Crystal  Symmetry  Method  Theoretical E_g [eV]
Ca2PN3  Cmce  DFT-HSE06  3.90